{"compound": "one H2 molecule on free-standing graphene with a divacancy whose 4 rim atoms are replaced by N", "system": "in the physisorbed state", "method": "r²SCAN+rVV10", "remark": "the molecule can also react with the sheet", "centre-of-mass distance to the sheet's mid-plane [Å]": 2.36, "lateral dist. from CoM to defect center [Å]": 0.31, "acute angle between the molecule's axis and the sheet's normal [degrees]": 15, "QTAIM charge of the molecule [e]": 0.00, "shortest contact distance d_min from H in the molecule to N in the sheet [Å]": 2.76, "shortest contact distance d_min from H in the molecule to C in the sheet [Å]": 3.18}
{"compound": "one molecule of O₂ on a suspended single-layer h-BN nanosheet with a V_6 pore (one hexagon removed) whose 6 edge atoms are each decorated with one H", "system": "in the physisorbed state", "method": "r²SCAN+rVV10", "remark": "the molecule can also react with the sheet", "centre-of-mass distance to the sheet's mid-plane [Å]": 2.45, "lateral dist. from CoM to defect center [Å]": 0.69, "acute angle between the molecule's axis and the sheet's normal [degrees]": 81, "QTAIM charge of the molecule [e]": -0.01, "shortest contact distance d_min from O in the molecule to B in the sheet [Å]": 3.20, "shortest contact distance d_min from O in the molecule to H in the sheet [Å]": 2.89}